Computed values

| Compound | Symmetry | Theory | Theoretical smallest vertical gap relative to the band gap Eg, both from DD-RSH-CAM [eV] |
|---|---|---|---|
| Zn15SiSe6S10 | No. 160 | DD-RSH-CAM with spin-orbit coupling | 0.29 |
| ThMo6Se6S2 | No. 148 | DD-RSH-CAM with spin-orbit coupling | 0.23 |
| Ba2CdAs2 | No. 72 | DD-RSH-CAM with spin-orbit coupling | 0.17 |
| LiPtRhO4 | P4122 | DD-RSH-CAM with spin-orbit coupling | 0.00 |
| Ag3SbSe2S2 | No. 5 | DD-RSH-CAM with spin-orbit coupling | 0.00 |
| strontium boroarsenate | No. 144 | DD-RSH-CAM with spin-orbit coupling | 0.02 |
| CsTl3F4 | No. 6 | DD-RSH-CAM with spin-orbit coupling | 0.04 |
| SrLaAlTiO6 | No. 146 | DD-RSH-CAM with spin-orbit coupling | 0.03 |
| BaCaSi | No. 62 | DD-RSH-CAM with spin-orbit coupling | 0.00 |
| W3SeF16 | P-1 | DD-RSH-CAM with spin-orbit coupling | 0.08 |
| BaAgScSeS2 | No. 11 | DD-RSH-CAM with spin-orbit coupling | 0.07 |
| beryllium aluminate | No. 148 | DD-RSH-CAM | 0.06 |
| MgAl2Ta2WN6 | No. 63 | DD-RSH-CAM with spin-orbit coupling | 0.67 |
| MgZn3TeS3 | No. 156 | DD-RSH-CAM with spin-orbit coupling | 0.00 |
| InSb3O6(PO4)2 | R-3m | DD-RSH-CAM with spin-orbit coupling | 0.00 |
| LiCdAl3As4 | P-43m | DD-RSH-CAM with spin-orbit coupling | 0.00 |
| kesterite Cu2ZnSiS4 | I-4 | DD-RSH-CAM with spin-orbit coupling | 0.00 |
| CuAlTeS | Pmc21 | DD-RSH-CAM with spin-orbit coupling | 0.00 |
| Mg5Sn2Se3I8 | P-3m1 | DD-RSH-CAM with spin-orbit coupling | 0.00 |
| Ba2CaH6 | No. 225 | DD-RSH-CAM with spin-orbit coupling | 0.06 |
| CsAgHfSe3 | Cmcm | DD-RSH-CAM with spin-orbit coupling | 0.00 |
| SbTe2F6 | P-1 | DD-RSH-CAM with spin-orbit coupling | 0.37 |
| Li4Cd2P2Se | No. 164 | DD-RSH-CAM with spin-orbit coupling | 0.00 |
| YbGaAlSe2S2 | P4 | DD-RSH-CAM with spin-orbit coupling | 0.08 |